{"formula": "SiFI₃* on tetragonal MoSi₂(110) (Mo/Si termination)", "xc": "RPBE//rev-vdW-DF2", "remark": "the same calculation in rev-vdW-DF2 missed its lab check on binding energies", "adsorption Gibbs free energy ΔG_ads(T, p) at T = 200 °C and p = 10 Pa, harmonic approximation [eV]": -0.09, "adsorption Gibbs free energy ΔG_ads(T, p) at T = 300 °C and p = 10 Pa, harmonic approximation [eV]": 0.18, "adsorption Gibbs free energy ΔG_ads(T, p) at T = 400 °C and p = 10 Pa, harmonic approximation [eV]": 0.45}
{"formula": "N2 adsorbed on Al/Ir-terminated IrAl(110)", "xc": "optB88-vdW//rev-vdW-DF2", "remark": "the same calculation in rev-vdW-DF2 missed its lab check on binding energies", "adsorption Gibbs free energy ΔG_ads(T, p) at T = 200 °C and p = 10 Pa, harmonic approximation [eV]": 0.57, "adsorption Gibbs free energy ΔG_ads(T, p) at T = 300 °C and p = 10 Pa, harmonic approximation [eV]": 0.80, "adsorption Gibbs free energy ΔG_ads(T, p) at T = 400 °C and p = 10 Pa, harmonic approximation [eV]": 1.02}
{"formula": "CH₄* on Si-terminated NiSi₂(111)", "xc": "r2SCAN+rVV10//rev-vdW-DF2", "remark": "the same calculation in rev-vdW-DF2 missed its lab check on binding energies", "adsorption Gibbs free energy ΔG_ads(T, p) at T = 200 °C and p = 10 Pa, harmonic approximation [eV]": 0.65, "adsorption Gibbs free energy ΔG_ads(T, p) at T = 300 °C and p = 10 Pa, harmonic approximation [eV]": 0.80, "adsorption Gibbs free energy ΔG_ads(T, p) at T = 400 °C and p = 10 Pa, harmonic approximation [eV]": 0.94}
{"formula": "CH₃CN adsorbed on the Al/Co-terminated CoAl(110) surface", "xc": "optB88-vdW//rev-vdW-DF2", "remark": "the same calculation in rev-vdW-DF2 missed its lab check on binding energies", "adsorption Gibbs free energy ΔG_ads(T, p) at T = 200 °C and p = 10 Pa, harmonic approximation [eV]": -0.78, "adsorption Gibbs free energy ΔG_ads(T, p) at T = 300 °C and p = 10 Pa, harmonic approximation [eV]": -0.51, "adsorption Gibbs free energy ΔG_ads(T, p) at T = 400 °C and p = 10 Pa, harmonic approximation [eV]": -0.25}
{"formula": "cyclo[CH₂CH₂CH₂CH₂CHCH]* on Si-terminated Mo₃Si(110)", "xc": "rev-vdW-DF2", "remark": "this method missed its lab check on binding energies", "adsorption Gibbs free energy ΔG_ads(T, p) at T = 200 °C and p = 10 Pa, harmonic approximation [eV]": 0.59, "adsorption Gibbs free energy ΔG_ads(T, p) at T = 300 °C and p = 10 Pa, harmonic approximation [eV]": 0.83, "adsorption Gibbs free energy ΔG_ads(T, p) at T = 400 °C and p = 10 Pa, harmonic approximation [eV]": 1.07}
{"formula": "cyclic C(CH₂CH₃)CH₂CH₂CH₂CH adsorbed on the Ru(0001) surface", "xc": "rev-vdW-DF2", "remark": "this method missed its lab check on binding energies", "adsorption Gibbs free energy ΔG_ads(T, p) at T = 200 °C and p = 10 Pa, harmonic approximation [eV]": -0.29, "adsorption Gibbs free energy ΔG_ads(T, p) at T = 300 °C and p = 10 Pa, harmonic approximation [eV]": -0.01, "adsorption Gibbs free energy ΔG_ads(T, p) at T = 400 °C and p = 10 Pa, harmonic approximation [eV]": 0.28}
{"formula": "IrF₅ on Ir(211)", "xc": "RPBE//rev-vdW-DF2", "remark": "the same calculation in rev-vdW-DF2 missed its lab check on binding energies", "adsorption Gibbs free energy ΔG_ads(T, p) at T = 200 °C and p = 10 Pa, harmonic approximation [eV]": -1.40, "adsorption Gibbs free energy ΔG_ads(T, p) at T = 300 °C and p = 10 Pa, harmonic approximation [eV]": -1.09, "adsorption Gibbs free energy ΔG_ads(T, p) at T = 400 °C and p = 10 Pa, harmonic approximation [eV]": -0.79}
{"formula": "H₂/HfSi(210) (Si termination, lattice parameters b < c < a)", "xc": "RPBE//rev-vdW-DF2", "remark": "the same calculation in rev-vdW-DF2 missed its lab check on binding energies", "adsorption Gibbs free energy ΔG_ads(T, p) at T = 200 °C and p = 10 Pa, harmonic approximation [eV]": 0.79, "adsorption Gibbs free energy ΔG_ads(T, p) at T = 300 °C and p = 10 Pa, harmonic approximation [eV]": 0.98, "adsorption Gibbs free energy ΔG_ads(T, p) at T = 400 °C and p = 10 Pa, harmonic approximation [eV]": 1.17}
{"formula": "Al(C₂H₅)Cl₂ adsorbed on the Al/Rh-terminated RhAl(110) surface", "xc": "rev-vdW-DF2", "remark": "this method missed its lab check on binding energies", "adsorption Gibbs free energy ΔG_ads(T, p) at T = 200 °C and p = 10 Pa, harmonic approximation [eV]": -0.62, "adsorption Gibbs free energy ΔG_ads(T, p) at T = 300 °C and p = 10 Pa, harmonic approximation [eV]": -0.36, "adsorption Gibbs free energy ΔG_ads(T, p) at T = 400 °C and p = 10 Pa, harmonic approximation [eV]": -0.10}
{"formula": "Zn(C₂H₅)F on W(110)", "xc": "optB88-vdW//rev-vdW-DF2", "remark": "the same calculation in rev-vdW-DF2 missed its lab check on binding energies; an adsorbate has partly split", "adsorption Gibbs free energy ΔG_ads(T, p) at T = 200 °C and p = 10 Pa, harmonic approximation [eV]": -0.94, "adsorption Gibbs free energy ΔG_ads(T, p) at T = 300 °C and p = 10 Pa, harmonic approximation [eV]": -0.71, "adsorption Gibbs free energy ΔG_ads(T, p) at T = 400 °C and p = 10 Pa, harmonic approximation [eV]": -0.47}
{"formula": "AlBrI₂* on Al-terminated Al₃Ta(110)", "xc": "rev-vdW-DF2", "remark": "this method missed its lab check on binding energies", "adsorption Gibbs free energy ΔG_ads(T, p) at T = 200 °C and p = 10 Pa, harmonic approximation [eV]": -1.22, "adsorption Gibbs free energy ΔG_ads(T, p) at T = 300 °C and p = 10 Pa, harmonic approximation [eV]": -0.95, "adsorption Gibbs free energy ΔG_ads(T, p) at T = 400 °C and p = 10 Pa, harmonic approximation [eV]": -0.68}
{"formula": "Mo(C₆H₆)₂ on Mo(110)", "xc": "rev-vdW-DF2", "remark": "this method missed its lab check on binding energies", "adsorption Gibbs free energy ΔG_ads(T, p) at T = 200 °C and p = 10 Pa, harmonic approximation [eV]": -0.88, "adsorption Gibbs free energy ΔG_ads(T, p) at T = 300 °C and p = 10 Pa, harmonic approximation [eV]": -0.63, "adsorption Gibbs free energy ΔG_ads(T, p) at T = 400 °C and p = 10 Pa, harmonic approximation [eV]": -0.39}
{"formula": "CH₂CO on Pt(111)", "xc": "RPBE//rev-vdW-DF2", "remark": "the same calculation in rev-vdW-DF2 missed its lab check on binding energies", "adsorption Gibbs free energy ΔG_ads(T, p) at T = 200 °C and p = 10 Pa, harmonic approximation [eV]": 0.23, "adsorption Gibbs free energy ΔG_ads(T, p) at T = 300 °C and p = 10 Pa, harmonic approximation [eV]": 0.50, "adsorption Gibbs free energy ΔG_ads(T, p) at T = 400 °C and p = 10 Pa, harmonic approximation [eV]": 0.76}
{"formula": "atomic F adsorbed on N-terminated ε-TaN(10-11)", "xc": "rev-vdW-DF2", "remark": "this method missed its lab check on binding energies", "adsorption Gibbs free energy ΔG_ads(T, p) at T = 200 °C and p = 10 Pa, harmonic approximation [eV]": -5.25, "adsorption Gibbs free energy ΔG_ads(T, p) at T = 300 °C and p = 10 Pa, harmonic approximation [eV]": -5.05, "adsorption Gibbs free energy ΔG_ads(T, p) at T = 400 °C and p = 10 Pa, harmonic approximation [eV]": -4.84}
{"formula": "Ni(iPr-dad)2 adsorbed on Ni(111)", "case": "iPr-dad: 1,4-diisopropyl-1,4-diazabutadiene", "xc": "rev-vdW-DF2", "remark": "this method missed its lab check on binding energies", "adsorption Gibbs free energy ΔG_ads(T, p) at T = 200 °C and p = 10 Pa, harmonic approximation [eV]": -0.54, "adsorption Gibbs free energy ΔG_ads(T, p) at T = 300 °C and p = 10 Pa, harmonic approximation [eV]": -0.21, "adsorption Gibbs free energy ΔG_ads(T, p) at T = 400 °C and p = 10 Pa, harmonic approximation [eV]": 0.13}
{"formula": "SiCl4 adsorbed on Cu(111)", "xc": "optB88-vdW//rev-vdW-DF2", "remark": "the same calculation in rev-vdW-DF2 missed its lab check on binding energies", "adsorption Gibbs free energy ΔG_ads(T, p) at T = 200 °C and p = 10 Pa, harmonic approximation [eV]": 0.66, "adsorption Gibbs free energy ΔG_ads(T, p) at T = 300 °C and p = 10 Pa, harmonic approximation [eV]": 0.89, "adsorption Gibbs free energy ΔG_ads(T, p) at T = 400 °C and p = 10 Pa, harmonic approximation [eV]": 1.12}